First-principles data

Q: What does r2SCAN give for P-4m2 GaAlAs<sub>2</sub> with 3.4×10²⁰ Mg atoms/cm³ occupying 3.12% of the Ga positions (ordered alloy, periodic array of neutral dopants, at the undoped r2SCAN lattice, no spin-orbit coupling) (remark: not checked against measurements)?
A: The Fermi level below the valence band edge (undoped host with as many holes in rigid bands) is 0.122 eV and the density of states at the Fermi level (undoped host with as many holes in rigid bands) is 4.7e+21 per eV per cm³.

Task: estimate the TASK on r2SCAN+rVV10 geometries result for 2H-stacked WSe<sub>2</sub> (P63/mmc) in which phosphorus substitutes for 1% of the selenium atoms (impurity density 3.2×10²⁰ cm⁻³) (bulk layered crystal, periodic array of neutral dopants, at the undoped r2SCAN+rVV10 lattice, no spin-orbit coupling) (remark: not checked against measurements; the sampled k-points may miss some valleys).
Answer: Fermi level below the valence band edge (undoped host with as many holes in jellium) 0.210 eV

Q: What does r2SCAN give for Al-site-doped AlAs (F-43m) with 3.4×10²⁰ Mg atoms per cm³ (1.56% of that sublattice) (periodic array of neutral dopants, at the undoped r2SCAN lattice, no spin-orbit coupling) (remark: not checked against measurements)?
A: The Fermi level below the valence band edge (undoped host with as many holes in jellium) is 0.090 eV.

Q: What does LAK on r2SCAN geometries give for P-4m2 GaAlAs<sub>2</sub> with 3.4×10²⁰ Be atoms/cm³ occupying 3.12% of the Ga positions (ordered alloy, periodic array of neutral dopants, at the undoped r2SCAN lattice, no spin-orbit coupling) (remark: not checked against measurements)?
A: The Fermi level below the valence band edge (undoped host with as many holes in rigid bands) is 0.120 eV and the density of states at the Fermi level (undoped host with as many holes in rigid bands) is 4.6e+21 per eV per cm³.

Q: What does TASK on r2SCAN geometries give for Si-site-doped SiGe (F-43m) with 3.7×10²⁰ V atoms per cm³ (1.56% of that sublattice) (ordered alloy, periodic array of neutral dopants, at the undoped r2SCAN lattice, no spin-orbit coupling) (remark: not checked against measurements)?
A: The Fermi level below the valence band edge is 0.158 eV and the Fermi level below the conduction band edge is 1.303 eV.

Task: estimate the r2SCAN result for Te-site-doped CdTe (F-43m) with 9.0×10²⁰ N atoms per cm³ (6.25% of that sublattice) (periodic array of neutral dopants, at the undoped r2SCAN+rVV10 lattice, no spin-orbit coupling) (remark: not checked against measurements).
Answer: Fermi level below the valence band edge (undoped host with as many holes in rigid bands) 0.198 eV and density of states at the Fermi level (undoped host with as many holes in rigid bands) 7.1e+21 per eV per cm³

Q: What does HSE06 on r2SCAN geometries give for P-4m2 InAlP<sub>2</sub> with 6.8×10²⁰ Zn atoms/cm³ occupying 6.25% of the In positions (ordered alloy, periodic array of neutral dopants, at the undoped r2SCAN lattice, no spin-orbit coupling) (remark: not checked against measurements)?
A: The Fermi level below the valence band edge is 0.225 eV and the Fermi level below the conduction band edge is 2.452 eV.

Task: estimate the HSE06 on r2SCAN+rVV10 geometries result for 2H-stacked WS<sub>2</sub> (P63/mmc) in which antimony substitutes for 2.08% of the sulfur atoms (impurity density 7.7×10²⁰ cm⁻³) (bulk layered crystal, periodic array of neutral dopants, at the undoped r2SCAN+rVV10 lattice, no spin-orbit coupling) (remark: not checked against measurements).
Answer: Fermi level below the valence band edge (undoped host with as many holes in jellium) 0.469 eV